At the r²SCAN level, a self-trapped hole center in the peroxide configuration (q = +2) in amorphous In-Ga-Zn oxide (1:3:6 cation ratio) (location: within a few Å of O (VBM site), original bonds: Zn 1.96 Å, Zn 1.96 Å, Zn 2.02 Å, Zn 2.04 Å) (remark: a learned potential made the glass; not checked against measurements, and a related check on crystals missed; a single hole may be bound too weakly; one site in one model; a lower form of another sort isn't counted; the holes would rather be in the valence band) shows an effective electron–electron correlation energy U of -0.47 eV.

At the r²SCAN level, amorphous InGaZnO4 containing an O_i defect (site forming a peroxide in charge state 0, one O bonded to Ga (1.88 Å) and Zn (2.07 Å), the other to two Zn (2.00 and 2.22 Å)) (remark: a learned potential made the glass; not checked against measurements, and a related check on crystals missed; a single hole may be bound too weakly; one site in one model; includes a lasting rearrangement of the glass) shows an effective electron–electron correlation energy U of -0.43 eV.

At the r²SCAN level, a Si vacancy near the interface of pseudomorphic Si0.75Ge0.25 on Si(001) (4.8 Å into the Si from interface 1, at a site bonded to 4 Si) (remark: one site in one model; the same calculation in HSE06 missed its lab check) shows an effective U for charge state +1 of 0.09 eV, an effective U for charge state 0 of 0.45 eV and an effective U for charge state -1 of 0.13 eV.

At the r²SCAN level, oxygen vacancy near the Si2N2O/Si(001) interface (interface 2, depth 2.8 Å into a-Si2N2O, 2 silicon neighbors) (remark: one site in one model; the same calculation in HSE06 missed its lab check) shows an effective U for charge state +1 of -0.81 eV.